{"compound": "tetragonal CuGaTe2(110)/cubic Cu2O(110) junction", "method": "r²SCAN+rVV10", "smallest cross-interface atomic separation [Å]": 2.00}